Q: What does r²SCAN give for Au8Zn2Sn in C2/m?
A: The Fermi-level density of states g(EF) in the presence of SOC is 0.24 per eV per atom.

Q: What does r²SCAN give for Ca2Pd4Sn3Ge in P-4m2?
A: The Fermi-level density of states g(EF) in the presence of SOC is 0.43 per eV per atom.

Q: What does r²SCAN+rVV10 give for Cs5NpSe6 in C2/m?
A: The Fermi-level density of states g(EF) in the presence of SOC is 0.72 per eV per atom.

Task: estimate the r²SCAN result for Pd6Au2Si in Amm2.
Answer: Fermi-level density of states g(EF) in the presence of SOC 0.38 per eV per atom

Task: estimate the r²SCAN result for Y2RuAuGa4 in Amm2.
Answer: Fermi-level density of states g(EF) in the presence of SOC 0.55 per eV per atom

Q: What does r²SCAN give for Sc5Co2Sn in I4/mcm?
A: The Fermi-level density of states g(EF) in the presence of SOC is 0.63 per eV per atom.

Q: What does r²SCAN give for Sr2RhIrSn4 in Amm2?
A: The Fermi-level density of states g(EF) in the presence of SOC is 0.43 per eV per atom.

Task: estimate the r²SCAN result for IrPd3Sn4 in Pm.
Answer: Fermi-level density of states g(EF) in the presence of SOC 0.26 per eV per atom